Task: estimate the r2SCAN result for Hf-site Au in amorphous Hf41Si11N48 (mean over sites) (remark: not checked against measurements; a learned potential made the glass; some hops end in hardly any well; sites were chosen for an easy hop of the host's atom).
Answer: barrier to hop into a neighbouring Hf vacancy 0.60 eV